Task: estimate the PET-OMat-S (machine-learned potential) result for the (11-20) facet of PbCdTe2 (lead cadmium telluride) (#166) (6.7 Å slab).
Answer: surface energy γ 0.30 J/m²

Q: What does DFT (PBEsol) give for In substituting for Zn in LiZnSb (Cmc21) (1 in 8) (remark: doubtful)?
A: The length of lattice vector b is 7.554 Å.